{"compound": "amorphous InGaZnO4 quenched at 270 K/ps", "system": "In atom (bonded to 5 O; 3.44 Å from the defect) at interstitial H (charge +1; as a hydroxyl; nearest metals Ga at 2.5 Å, Zn at 2.5 Å, Ga at 2.7 Å, Ga at 3.4 Å and In at 3.4 Å)", "method": "HSE06 on r²SCAN geometries", "remark": "such values missed their lab check, which had only other elements; a learned potential made the glass", "QCC C_Q for In-115 [MHz]": 198}